RuTi in Pm-3m, dissolved Si, rich limits set by the pure elements or spontaneous vacancies, ignoring other compounds; PBEsol on r2SCAN geometries (remark: the same calculation in r2SCAN missed its lab check; this route is in doubt); activation energy for Ru-vacancy-mediated diffusion at equilibrium under Ru-rich conditions, referenced to the most stable site: 9.10 eV; equilibrium activation energy for diffusion by the Ti vacancy mechanism, relative to its most stable site (Ru-rich limit): 4.92 eV; equilibrium activation energy for diffusion by the Ru vacancy mechanism, relative to its most stable site (Ti-rich limit): 5.02 eV; activation energy for Ti-vacancy-mediated diffusion at equilibrium under Ti-rich conditions, referenced to the most stable site: 6.88 eV